DFT results

- VAlO3 (100) (No. 11), film thickness 19.6 Å: vdW-DF2 (remark: not the ground state; doubtful: it includes the strain energy of another functional's geometry) surface energy 1.49 J/m²
- Ba3IrO7 (P4/mbm), (100) surface, 3.9 Å film: r2SCAN surface energy 0.57 J/m²
- Ca2Pd2Bi (010) (No. 15), film thickness 5.6 Å: PBEsol surface energy 0.82 J/m²
- YPd2Sn2 (100) (No. 129), film thickness 8.8 Å: PBEsol surface energy 0.97 J/m²
- Sr2MgSb2 (100) (No. 36), film thickness 7.1 Å: HISS (remark: doubtful: it includes the strain energy of another functional's geometry) surface energy 0.82 J/m²
- UMoC2 (010) (No. 62), film thickness 7.9 Å: MACE-MPA-0 (machine-learned potential) surface energy 2.55 J/m²
- SrZn2Al2 (I4/mmm), (100) surface, 6.3 Å film: r2SCAN surface energy 1.08 J/m²
- Hf2Ni4ZnAl (P-3m1), (10-10) surface, 10.5 Å film: LDA (remark: doubtful: it includes the strain energy of another functional's geometry) surface energy 3.06 J/m²
- Ti3CuGa3 (100) (No. 12), film thickness 9.8 Å: MS1 (remark: doubtful: it includes the strain energy of another functional's geometry) surface energy 2.27 J/m²
- chalcopyrite BeGeN2 (110), film thickness 7.4 Å: LDA (remark: doubtful: it includes the strain energy of another functional's geometry) surface energy 2.72 J/m²
- Ti4Ru5Sn (110) (No. 123), film thickness 8.7 Å: r2SCAN surface energy 2.34 J/m²
- Ta5WMo6 (001) (No. 71), film thickness 13.5 Å: PET-OMat-S (machine-learned potential) surface energy 2.64 J/m²
- Ta7Cr6 (R-3m), (10-11) surface, 4.2 Å film: HSEsol (remark: doubtful: it includes the strain energy of another functional's geometry) surface energy 3.51 J/m²
- Pt2Al3 (11-20) (No. 164), film thickness 6.3 Å: rMS-RPBEl (remark: doubtful: it includes the strain energy of another functional's geometry) surface energy 1.54 J/m²
- VMo6 (0001) (No. 166), film thickness 6.3 Å: r2SCAN+SOC surface energy 3.30 J/m²
- RuNiCuAl2 (110) (No. 107), film thickness 4.2 Å: HSE06 (remark: doubtful: it includes the strain energy of another functional's geometry) surface energy 2.06 J/m²
- V9W (010) (No. 11), film thickness 6.3 Å: HSE06 (remark: doubtful: it includes the strain energy of another functional's geometry) surface energy 2.84 J/m²
- BaSc2As2 (101) (No. 139), film thickness 12.5 Å: vdW-DF-cx (remark: doubtful: it includes the strain energy of another functional's geometry) surface energy 1.06 J/m²
- RhCoPt2 (10-10) (No. 166), film thickness 7.8 Å: PBEsol surface energy 2.36 J/m²
- AuCuSn2 (11-20) (No. 148), film thickness 11.0 Å: PET-MAD-S 1.6 (machine-learned potential) surface energy 0.79 J/m²
- LaBiO2Se (P21/m), (110) surface, 10.3 Å film: HSE12s (remark: doubtful: it includes the strain energy of another functional's geometry) surface energy 0.54 J/m²
- Sc4GeO8 (110) (No. 12), film thickness 8.9 Å: r2SCAN+D3(BJ) (remark: doubtful: it includes the strain energy of another functional's geometry) surface energy 1.73 J/m²
- Tl2SeBr6 (101) (No. 87), film thickness 5.9 Å: HSE06 surface energy 0.03 J/m²
- VAu (100) (No. 11), film thickness 10.9 Å: PBEsol surface energy 1.64 J/m²